Simulation summary

A neutral Hf interstitial (Hf_i) in rhombohedral Ga6HfPt (space group #166) (32-atom cell, from the pure elements) was studied in MACE-MPA-0 (machine-learned potential), where its formation energy equals -0.1 eV.
Within SOGGA, a neutral missing In atom (V_In) (next to 12 Ag) in monoclinic Ag10In3Sb2Sn (space group #6) (32-atom cell, from the pure elements) (remark: doubtful: it includes the strain energy of another functional's geometry) is found to have a formation energy of 1.1 eV.
Within r²SCAN, a neutral Ag interstitial in CsAg3F6 (space group P1) (30-atom cell, from the pure elements) (remark: doubtful: the cells may be in different spin or electronic states, so their differences needn't come from the stated change) is found to have a formation energy of -0.3 eV.
Within r²SCAN+SOC, a neutral Zr vacancy (site 2 of 2) in Zr4SnC2Sb (space group P-6m2) (32-atom cell, from the pure elements) (remark: doubtful) is found to have a formation energy of 4.4 eV.
A neutral missing Hf atom (V_Hf) (site 1 of 2) in orthorhombic GeHf2O8Ti (space group #47) (36-atom cell, from the pure elements) was studied in GGA-PBEsol, where its formation energy equals 15.9 eV.
Within r²SCAN+D3(BJ)-ATM, a neutral H interstitial in Ti3Mo2Pt (space group P4/mmm) (24-atom cell, from the pure elements) is found to have a formation energy of -0.4 eV.
A neutral missing Sc atom (V_Sc) in trigonal CuScY (space group #157) (27-atom cell, from the pure elements) was studied in r²SCAN+D3(BJ), where its formation energy equals 1.9 eV.
Within MACE-MPA-0+D3(BJ) (machine-learned potential), neutral interstitial H (H_i) in rhombohedral O6Ta3Ti (space group #148) (40-atom cell, from the pure elements) is found to have a formation energy of -0.8 eV.
A neutral Pd-on-Rh antisite (site 2 of 3) in Y4Rh3Pd (space group P4/mmm) (32-atom cell, from the pure elements) was studied in r²SCAN+SOC (remark: doubtful: it includes the strain energy of another functional's geometry), where its formation energy equals -0.1 eV.
Within MACE-MPA-0+D3(BJ) (machine-learned potential), a neutral missing Cs atom (V_Cs) in tetragonal CsCuNa2O2 (space group #139) (30-atom cell, from the pure elements) is found to have a formation energy of 1.2 eV.
A neutral missing Sr atom (V_Sr) (site 2 of 2) in rhombohedral AlAuSr2 (space group #160) (52-atom cell, from the pure elements) was studied in GGA-PBEsol, where its formation energy equals 1.9 eV.
Within r²SCAN+SOC, neutral Zn on the Hf site (Zn_Hf) in trigonal CuHf2Zn6 (space group #164) (27-atom cell, from the pure elements) (remark: doubtful: it includes the strain energy of another functional's geometry) is found to have a formation energy of 1.4 eV.
Within SevenNet-0 (machine-learned potential), neutral Cd on the Mg site (Cd_Mg) (site 1 of 3) in monoclinic Cd3Mg3S4Te2 (space group #6) (48-atom cell, from the pure elements) is found to have a formation energy of 1.3 eV.
Within LDA, a neutral O interstitial in MgCd2Zn3Se6 (space group Cm) (36-atom cell, from the pure elements) (remark: doubtful: it includes the strain energy of another functional's geometry) is found to have a formation energy of -0.7 eV.
A neutral missing Cd atom (V_Cd) (site 1 of 2) in monoclinic ordered Cd0.4Zn0.6S (space group #8) (30-atom cell, from the pure elements) was studied in GGA-PBEsol (remark: doubtful), where its formation energy equals 3.8 eV.
A neutral La interstitial (La_i) in hexagonal BaLaTe2 (space group #194) (32-atom cell, from the pure elements) was studied in r²SCAN, where its formation energy equals 3.1 eV.
Neutral interstitial O (O_i) in trigonal PtSe8Sn2Ti (space group #156) (36-atom cell, from the pure elements) was studied in BEEF-vdW (remark: doubtful: it includes the strain energy of another functional's geometry), where its formation energy equals -0.3 eV.
Within r²SCAN+SOC, a neutral N interstitial in CaHf3N4 (space group P63/mmc) (48-atom cell, from the pure elements) (remark: doubtful: it includes the strain energy of another functional's geometry) is found to have a formation energy of 2.3 eV.
A neutral missing Te atom (V_Te) in tetragonal FrRb3Te2 (space group #115) (24-atom cell, from the pure elements) was studied in r²SCAN+rVV10 (remark: doubtful: it includes the strain energy of another functional's geometry), where its formation energy equals 3.9 eV.
Within OFR2, neutral Sn on the Mg site (Sn_Mg) in hexagonal Mg2RuSn (space group #194) (32-atom cell, from the pure elements) (remark: doubtful: it includes the strain energy of another functional's geometry) is found to have a formation energy of -0.2 eV.
Within r²SCAN, a neutral missing B atom (V_B) in orthorhombic B4Ir5Sc2 (space group #69) (33-atom cell, from the pure elements) is found to have a formation energy of 1.1 eV.
A neutral missing Te atom (V_Te) (site 2 of 3) in monoclinic Pb3S2Te3Zn2 (space group #8) (30-atom cell, from the pure elements) was studied in HSE, where its formation energy equals 1.6 eV.
A neutral Al interstitial (Al_i) in tetragonal AlSnTi2 (space group #123) (32-atom cell, from the pure elements) was studied in GGA-PBEsol, where its formation energy equals 3.2 eV.
A neutral missing Ti atom (V_Ti) (6-fold site) in trigonal As2AuTi6 (space group #157) (27-atom cell, from the pure elements) was studied in rev-vdW-DF2 (remark: doubtful: it includes the strain energy of another functional's geometry), where its formation energy equals 1.4 eV.
Within HSE, a neutral Zr interstitial (Zr_i) in tetragonal O4WZr (space group #141) (24-atom cell, from the pure elements) (remark: doubtful: it includes the strain energy of another functional's geometry) is found to have a formation energy of -0.3 eV.
Within r²SCAN, a neutral Ir interstitial (Ir_i) in hexagonal BaGa2Ir (space group #194) (32-atom cell, from the pure elements) (remark: doubtful) is found to have a formation energy of 1.2 eV.
Within HSE, a neutral missing Zn atom (V_Zn) (site 3 of 3) in orthorhombic MgPd6Zn5 (space group #65) (36-atom cell, from the pure elements) (remark: doubtful: it includes the strain energy of another functional's geometry) is found to have a formation energy of 1.7 eV.
A neutral missing Si atom (V_Si) in tetragonal Al4PdSi (space group #141) (48-atom cell, from the pure elements) was studied in LDA (remark: doubtful: it includes the strain energy of another functional's geometry), where its formation energy equals 1.2 eV.
A neutral Ir-on-Sb antisite in Y5Ir2Sb (space group Fmmm) (32-atom cell, from the pure elements) was studied in r²SCAN, where its formation energy equals 1.3 eV.
A neutral missing Si atom (V_Si) (site 3 of 5) in rhombohedral CGe4Si7 (space group #146) (24-atom cell, from the pure elements) was studied in rev-vdW-DF2 (remark: doubtful: it includes the strain energy of another functional's geometry), where its formation energy equals 1.4 eV.
A neutral Zn vacancy in Sc4IrCu2Zn (space group R-3m) (32-atom cell, from the pure elements) was studied in BEEF-vdW (remark: doubtful: it includes the strain energy of another functional's geometry), where its formation energy equals 1.4 eV.
Within r²SCAN+SOC, a neutral Rh vacancy (next to 12 Rh) in Rh7Ga (space group Fm-3m) (32-atom cell, Ga-rich) is found to have a formation energy of 2.0 eV.